compound & symmetry & case & functional & remark & result \\
\hline
Ti4PAsBiSb & P2/m & - & MACE-MPA-0 (machine-learned potential) & - & bulk modulus K 91 GPa \\
LiHg2BSe4 & I-4 & - & MACE-MPA-0 (machine-learned potential) & - & G_VRH 16.91 GPa; Young's modulus (Voigt–Reuss–Hill average) 45.03 GPa; C11 62.77 GPa; C12 40.05 GPa; C13 35.32 GPa; C33 55.37 GPa \\
YB (yttrium boride) & Cmcm & - & GAM & - & calculated band-gap energy 0.00 eV \\
Nb2WC2Si & P6_3/mmc & - & PBEsol & - & density of electronic states g(E) within roughly 0.4 eV on either side of the Fermi level 0.540 states/eV per atom; G_VRH 116.5 GPa; Young's modulus (Voigt–Reuss–Hill average) 303.6 GPa; C11 379.1 GPa; C12 192.1 GPa; C13 204.0 GPa \\
La3YO8 & Cm & on the lattice of YLu3O8 & r2SCAN & - & calculated lowest direct bandgap 4.326 eV \\
LaAuSi (lanthanum gold silicide) & P6_3mc & - & PBEsol & - & mean atomic volume 22.6 Å³/atom \\
Co2N (cobalt nitride) & Pnnm & - & HSE06 & - & lowest zone-centre optic mode frequency (negative when imaginary) 153.0 cm^-1 \\
alpha-nitrogen (N) & - & - & rVV10 & doubtful: the result may have an error that comes from the set-up or the analysis & lowest zone-centre optic mode frequency (negative when imaginary) -34.56 cm^-1 \\
Ba-La-Zn compound BaLa2Zn2 & Cmmm & in the BaCa2Zn2 lattice & HSE06 & - & density of electronic states g(E) within roughly 0.2 eV on either side of the Fermi level 1.330 states/eV per atom \\
La4P3Se & I4/mmm & - & SevenNet-0 (machine-learned potential) & - & ΔH_f -1.74 eV/atom \\
K2Li2PtO4 (potassium lithium platinum oxide) & C2/m & - & HSE06 & - & calculated lowest direct bandgap 3.311 eV \\
PbRhF6 (lead rhodium fluoride) & R-3 & - & HSE06 & - & largest local magnetic moment (spin contribution) 0.779 μB \\
HfFeNiSi2 & I-4m2 & -2.4% uniaxial strain along [001], other dimensions held & PBEsol & - & lowest zone-centre optic mode frequency (negative when imaginary) 143.4 cm^-1 \\
ordered AlAs0.4Sb0.6 & I-4m2 & -1% (001) biaxial strain & MS0 & - & mean atomic volume 26.7 Å³/atom \\
K2SCl6 & Fm-3m & - & AK13 & - & reciprocal of the direction-averaged inverse hole effective mass 2.722 mₑ \\
Mg3Hg2Se5 & I-4m2 & - & SCAN & - & calculated band-gap energy 0.86 eV \\